Computed values

DFT-HSE06 predicts that a nearest-neighbor Sb_Si–Te_Si pair in Si-I (in its lowest form at each charge) has a lowest principal value of the elastic dipole (positive if it expands the crystal) (charge 0) of 11.7 eV, a middle principal value of the elastic dipole (positive if it expands the crystal) (charge 0) of 11.7 eV and a highest principal value of the elastic dipole (positive if it expands the crystal) (charge 0) of 16.2 eV.